formula; space group; functional; calculated band gap [eV]
rhombohedral AlGaAsSb; #160; HSE12s; 0.23
tetragonal Pt2RhAl; #123; HSE12; 0.00
half-Heusler TiCoAs; F-43m; DFT-HSE06; 1.75
tetragonal Ti2Ir; #139; HISS+SOC; 0.00